Pd9Al2Sb in P4/mmm / r²SCAN / electronic DOS at the Fermi energy: 0.63 per eV per atom
monoclinic ScSr2SbO6 / r²SCAN / ⟨V_Bader⟩(Sr): 16.1 Å^3 / ⟨V_Bader⟩(Sc): 8.1 Å^3 / ⟨V_Bader⟩(Sb): 8.6 Å^3 / ⟨V_Bader⟩(O): 13.6 Å^3
NaHS3 in P2_1, No. 4 / r²SCAN / ΔE_hull: 39 meV atom⁻¹ / E_coh: 2.90 eV per atom / ρ: 2.02 g/cm^3
CoFeZrSi2 in I-4m2, No. 119 / r²SCAN / mean atomic volume: 13.4 Å3/atom
Cr2GeC in R-3m / r²SCAN / carbon 2p occupation number per atom: 3.3 / band center ε_2p − E_F of occupied C states: -4.65 eV
Sn4ZnAu3La2 in P-4m2, No. 115 / r²SCAN / average Bader charge of La: 1.59 e / average Bader charge of Au: -1.16 e / average Bader charge of Zn: -0.01 e / average Bader charge of Sn: 0.07 e
WO(PO4) in C2/c / r2SCAN+U / compression modulus: 81 GPa
Ca4Mg2Zn3 in C2/m / r²SCAN / C_abs/V of a small sphere in water (400–700 nm): 37 μm²/μm³ / C_abs/V of a small sphere in water (700–1350 nm): 3.9 μm²/μm³
Sc6YTe8 in Fm-3m, No. 225 / r2SCAN+rVV10 / yttrium 4d occupation number per atom: 2.1 / scandium 3d occupation number per atom: 1.9 / band center ε_3d − E_F of occupied Sc states: -2.94 eV / tellurium 5s occupation number per atom: 1.7 / band center ε_5s − E_F of occupied Te states: -12.52 eV / tellurium 5p occupation number per atom: 4.6
GaPt4La2Si3 in P-4m2, No. 115 / r²SCAN / electronic DOS at the Fermi energy: 0.48 per eV per atom
SnB2S4 in Cccm, No. 66 / r²SCAN / average Bader charge of Sn: 1.17 e / average Bader charge of B: 1.64 e / average Bader charge of S: -1.11 e
GeV4Se4S4 in F-43m / r²SCAN / V NQCC (absolute value): 3.44 MHz / highest NQR transition frequency for V: 0.718 MHz / principal EFG component V_zz at the Se site: -6.04 ×10²¹ V/m² / asymmetry parameter of the electric field gradient at Se: 0.98 / principal EFG component V_zz at the S site: 12.5 ×10²¹ V/m² / asymmetry parameter of the electric field gradient at S: 0.03
NaIF6 in R-3, No. 148 / r²SCAN / mean atomic volume: 15.9 Å3/atom
ZrPdZn2 in F-43m / r²SCAN / ε″ (interband, 0.5 eV): 6.2 / ε″ (interband, 0.75 eV): 37 / ε″ (interband, 1 eV): 41 / ε″ (interband, 1.25 eV): 33 / ε″ (interband, 1.5 eV): 28 / ε″ (interband, 2 eV): 14
Nb3Hf in Cmcm, No. 63 / r²SCAN / ε″ (interband, 3 eV): 17 / ε″ (interband, 5 eV): 15
Cd3AsCl3 in Pnma, No. 62 / r2SCAN+rVV10 / cadmium 4d occupation number per atom: 10 / occupied Cd 4d band center relative to the valence band maximum: -7.54 eV / arsenic 4s occupation number per atom: 1.8 / occupied As 4s band center relative to the valence band maximum: -9.52 eV / arsenic 4p occupation number per atom: 4.5 / occupied As 4p band center relative to the valence band maximum: -0.92 eV